Simulation summary

According to LDA, HfNbV2O8 (P2/m) (+4.5% biaxial strain in the (001) plane, other dimensions held) has a density of electronic states g(E) within roughly 0.4 eV on either side of the Fermi level of 0.550 states/eV per atom, an electron spin polarization in an energy window around E_F of 91.03 %, a highest spin magnetic moment among all atomic sites of 1.393 Bohr magnetons, an energy relative to the unstrained structure of 65.32 meV per atom and an average of the two in-plane principal stresses (tension taken as positive) of 20.51 GPa.

According to PBE, Au2CuGe3 (P-3m1, trigonal) (constrained to the Au2CuSn3 lattice) has a density of electronic states g(E) within roughly 0.4 eV on either side of the Fermi level of 0.441 states/eV per atom.